We ran r2SCAN+rVV10 on a neutral Se monovacancy (V<sub>Se</sub>) in monoclinic AgCd<sub>2</sub>GaSe<sub>4</sub> [Cm] and found that its change in total cell magnetization due to one vacancy is 0.00 μB.
When a neutral Sc monovacancy (V<sub>Sc</sub>) in orthorhombic Sc<sub>3</sub>Co<sub>2</sub>Ge<sub>3</sub> [Cmcm] is calculated with r²SCAN, the change in total cell magnetization due to one vacancy is 0.68 μB.
When a neutral La monovacancy (V<sub>La</sub>) in hexagonal LaPtGaH<sub>2</sub> [P6<sub>3</sub>/mmc] is calculated with r²SCAN, the change in total cell magnetization due to one vacancy is 0.00 μB.
When a neutral Mn monovacancy (V<sub>Mn</sub>) in rhombohedral Mn<sub>2</sub>GaSbO<sub>6</sub> [R3] is calculated with r2SCAN+U, the change in total cell magnetization due to one vacancy is 3 μB.
When a neutral O vacancy in BaIrO3 [C2/c] is calculated with r²SCAN, the change in total cell magnetization due to one vacancy is -0.01 μB.
When a neutral Zn monovacancy (V<sub>Zn</sub>) in orthorhombic La<sub>3</sub>Pt<sub>2</sub>Zn<sub>3</sub> [Cmcm] is calculated with r²SCAN, the change in total cell magnetization due to one vacancy is 0.00 μB.
We ran r2SCAN+rVV10 on a neutral Te monovacancy (V<sub>Te</sub>) in tetragonal Ag<sub>2</sub>CuSbTe<sub>4</sub> [I-42m] and found that its change in total cell magnetization due to one vacancy is 0.00 μB.
When a neutral O monovacancy (V<sub>O</sub>) in triclinic NiGaO<sub>3</sub> [P-1] is calculated with r²SCAN, the change in total cell magnetization due to one vacancy is 0.00 μB.
When a neutral Te monovacancy (V<sub>Te</sub>) in tetragonal Cu<sub>2</sub>MgSnTe<sub>4</sub> [I-42m] is calculated with HSE06, the change in total cell magnetization due to one vacancy is 0.00 μB.
When a neutral O monovacancy (V<sub>O</sub>) in cubic manganese chromite [Fd-3m] is calculated with r2SCAN+U, the change in total cell magnetization due to one vacancy is 0.00 μB.
When a neutral N vacancy in Hf2Zr2N3 [C2/m] is calculated with r²SCAN, the change in total cell magnetization due to one vacancy is 0.00 μB.
We ran r²SCAN on a neutral O vacancy in YPd2O4 [I41/a] and found that its change in total cell magnetization due to one vacancy is 0.00 μB.